First-principles data

An O atom (bonded to 2 In and 1 Ga; 2.89 Å from the defect) at an O vacancy holding one H (charge -1; as H on metal; the missing O was bonded to 2 In and 1 Ga; nearest metals Ga at 1.9 Å, In at 2.3 Å, In at 2.3 Å, In at 3.3 Å and In at 3.5 Å) in a-In–Ga–Zn–O with cation ratio In:Ga:Zn = 3:2:1 was studied in LAK on r2SCAN geometries (remark: such values missed their lab check; a learned potential made the glass; it may ionize in a larger cell; metals trap two of the electrons, and in HSE06 such forms are almost never as stable as charge +1), where its oxygen-17 quadrupolar coupling C_Q equals 4.51 MHz. A defect pair of a silicon dopant on a lanthanum site and a lanthanum monovacancy (Si$_{La}$–V$_{La}$) in A-type lanthanum oxide (charge -2, C1 but nearly Cs symmetry, local vibrational mode: the highest of 5, mainly a stretch of O-Si) was studied in RPBE at r2SCAN's lattice (remark: its lab check passed, but had no case like this), where its harm. freq. equals 849 cm⁻¹. the transfer of one hydrogen atom from N$_2$H$_4$* to the surface, leaving NH$_2$NH*, on Ru(10$\bar{1}$5) initially covered with 1.8 EtCp groups/nm² (A = 1.69 nm²) was studied in harmonic transition-state theory on optB88-vdW//rev-vdW-DF2 (remark: the same calculation in rev-vdW-DF2 missed its lab check on clean surfaces' barriers), where its log10(k$_f$/s⁻¹) at 200 °C equals 8.1, its log10(k$_f$/s⁻¹) at 300 °C equals 9.0, its log10(k$_f$/s⁻¹) at 400 °C equals 9.6 and its log10 of the site-normalized backward rate constant in s⁻¹ at unit coverages, 300 °C equals 1.4. GaP (gallium phosphide) [No. 216] (under (111)[$\bar{1}$$\bar{1}$2] shear, all other stress components relaxed) was studied in DFT (r2SCAN), where its bond distance r_Ga–P (bond with the largest elongation, shear strain 33.2%) equals 2.576 angstrom and its bond distance r_Ga–P (bond with the largest elongation, shear strain 35%) equals 2.609 angstrom. Within RPBE, Si diffusion along the fcc Rh Σ3[1$\bar{1}$0](111) STGB (remark: the same calculation in r2SCAN missed its lab check) is found to have a segregation energy from the energetically most favorable site in bulk rhodium (negative if exothermic) of -0.06 eV. substitutional tin (Sn_In) with additional fluorine near the a-HfO$_2$/a-In$_2$O$_3$ heterointerface (at a depth of 0.3 Å in amorphous In$_2$O$_3$ from interface 1) was studied in TASK (remark: one site in one model; the glass itself may hold the carrier; includes a wider rearrangement of the stack; involves a charge at which the stack's own anions bond to each other; its depth differs with its charge; the same calculation in HSE06 missed its lab check), where its thermodynamic charge-state transition energy (+2/0) measured from the valence band top of amorphous In$_2$O$_3$ equals 0.40 eV. A fluorine dopant on an oxygen site (F$_{O}$) in θ-alumina [No. 12] (O site in a shell of 3 Al, mean radius 1.79 Å, charge states 0 and -1 with net moments of 1 μB and 0 μB respectively, the -1 state being metastable) was studied in DD-r2SCAN (remark: one charge is never the lowest (negative U); such values missed their lab check), where its reorganisation energy λ for q = 0, starting at the q = -1 equilibrium geometry equals 2.02 eV, its HR factor, q = 0, starting at the q = -1 geometry equals 46, its effective phonon energy ħΩ in charge state 0, along the 0/-1 configuration coordinate equals 39 meV, its reorganisation energy λ for q = -1, starting at the q = 0 equilibrium geometry equals 1.79 eV, its HR factor, q = -1, starting at the q = 0 geometry equals 38 and its effective phonon energy ħΩ in charge state -1, along the 0/-1 configuration coordinate equals 42 meV. Within hybrid DFT (HSE06), Al on Si's site next to Al on Si's site in beta-Si3N4 [P63/m] (charge -1, spin 1/2, about Cs symmetry, nucleus: Si with 4 N at 1.74 Å, 3.33 Å from the atom with the most spin, mean of 2 alike) is found to have a spin density integrated over the atom's Voronoi cell of 0.000 electrons and an integrated d spin density inside the atomic PAW sphere of 0.001 electrons. A Ga atom (neighbours O at 1.82, 1.82 and 1.91 Å; H at 1.58 Å; nearest metal Zn at 2.59 Å; 1.58 Å from the defect) at an O vacancy holding one H (charge -1; as H on metal; the missing O was bonded to 1 Ga and 3 Zn; nearest metals Zn at 1.7 Å, Ga at 1.9 Å, Zn at 1.9 Å, Zn at 2.0 Å and Zn at 3.5 Å) in gallium zinc oxide (amorphous, 1 Ga per 2 Zn) was studied in DFT (r2SCAN) (remark: such values missed their lab check; a learned potential made the glass; it may ionize in a larger cell; metals trap two of the electrons, and in HSE06 such forms are almost never as stable as charge +1), where its NQCC C_Q for Ga-71 equals 21.9 MHz and its η (EFG) equals 0.70. Within DFT (r2SCAN), a defect pair of a zirconium dopant on an aluminum site and a hydrogen interstitial (Zr$_{Al}$–H$_{i}$) in wurtzite aluminum nitride (net charge 0 e) (remark: such values missed their lab check, which had only other elements) is found to have a mean initial-state Al 2p binding energy shift of 2 atoms at 2.3 Å from the defect centre, relative to the pristine crystal of -0.04 eV, a mean initial-state Al 2p binding energy shift of 2 atoms at 2.8 Å from the defect centre, relative to the pristine crystal of 0.11 eV, an Al 2p initial-state CLS (binding-energy scale, perfect-crystal reference) of one atom at a distance of 3.3 Å from the defect centre of 0.05 eV, an Al 2p initial-state CLS (binding-energy scale, perfect-crystal reference) of one atom at a distance of 3.5 Å from the defect centre of -0.03 eV, an Al 2p initial-state CLS (binding-energy scale, perfect-crystal reference) of one atom at a distance of 4.5 Å from the defect centre of -0.23 eV and an Al 2p initial-state CLS (binding-energy scale, perfect-crystal reference) of one atom at a distance of 4.7 Å from the defect centre of -0.16 eV. Within harmonic transition-state theory on r2SCAN+rVV10//rev-vdW-DF2, the step H$_2$O* → OH* + H* on hfac-precovered Ir(211) (1.6 hfac/nm²) (1.82 nm² cell, hfac: hexafluoroacetylacetonate) (remark: the same calculation in rev-vdW-DF2 missed its lab check on clean surfaces' barriers; any barrier to entering the layer is left out) is found to have a log10 of the reactive uptake coefficient at 300 °C, excluding site blocking by the layer of -0.2. an oxygen vacancy close to the interface between amorphous SiO$_2$ and ($\bar{2}$01) β-Ga$_2$O$_3$ (0.4 Å into the amorphous SiO2 from interface 1, total charge +2, reaction: H in the O vacancy + H on a nearby anion → the vacancy + H2) was studied in HISS (remark: one path at one site in one model; an end point may not be fully relaxed; the reactants have a lower arrangement; the products have a lower arrangement; not checked against measurements), where its reaction energy (negative = exothermic) equals -0.67 eV.